First-principles data

Pt2Mo-type VNi2 | DFT (r2SCAN) | mean E_vac for a set of vacancies 2.11 eV
CrB-type YGe in Cmcm | DFT (r2SCAN) | mean E_vac for a set of vacancies 1.88 eV
Sc3AlSi2 in No. 71 | DFT (r2SCAN) | mean E_vac for a set of vacancies 1.73 eV
YCu4Si3 in P4/mmm | DFT (r2SCAN) | mean E_vac for a set of vacancies 1.53 eV
Mn13Ge2 in No. 164 | DFT (r2SCAN) | mean E_vac for a set of vacancies 0.52 eV
Fe2Co13 in No. 2 | DFT (r2SCAN) | mean E_vac for a set of vacancies 1.72 eV
Pt2Si in No. 139 | DFT (r2SCAN) | mean E_vac for a set of vacancies 1.18 eV
Lu3In in No. 194 | DFT (r2SCAN) | mean E_vac for a set of vacancies 1.53 eV
WNi6Zn in No. 123 | DFT (r2SCAN) | mean E_vac for a set of vacancies 1.53 eV
Pd5Be4Zn in No. 123 | DFT (r2SCAN) | mean E_vac for a set of vacancies 0.95 eV
MnNi4Ga3 in P4/mmm | DFT (r2SCAN) | mean E_vac for a set of vacancies 0.34 eV
ScAuIn in No. 190 | DFT (r2SCAN) | mean E_vac for a set of vacancies 0.92 eV
YCuSi2 in No. 63 | DFT (r2SCAN) | mean E_vac for a set of vacancies 0.48 eV
Ni5Si in P4/mmm | DFT (r2SCAN) | mean E_vac for a set of vacancies 1.20 eV
Co2Pd3 in No. 166 | DFT (r2SCAN) | mean E_vac for a set of vacancies 1.30 eV
SrNi2Ge in No. 194 | DFT (r2SCAN) | mean E_vac for a set of vacancies 1.15 eV
La2ScSi2 in No. 127 | DFT (r2SCAN) | mean E_vac for a set of vacancies 1.93 eV
BaSn3 in P63/mmc | DFT (r2SCAN) | mean E_vac for a set of vacancies 0.55 eV
FeCo2Ga3 in No. 123 | DFT (r2SCAN) | mean E_vac for a set of vacancies 0.25 eV
Cu2HfSn in No. 194 | DFT (r2SCAN) | mean E_vac for a set of vacancies 0.48 eV
MgCoNi in No. 38 | DFT (r2SCAN) | mean E_vac for a set of vacancies 1.56 eV
L12 Ni3Cu | DFT (r2SCAN) | mean E_vac for a set of vacancies 1.51 eV
Mg3Au4Zn in No. 229 | DFT (r2SCAN) | mean E_vac for a set of vacancies 0.54 eV
Co7Ni3 in No. 38 | DFT (r2SCAN) | mean E_vac for a set of vacancies 1.70 eV